the monoclinic V3Si2O8(100) surface [P2_1/c] was studied in r2SCAN+rVV10, where its surface energy σ equals 1.05 J/m².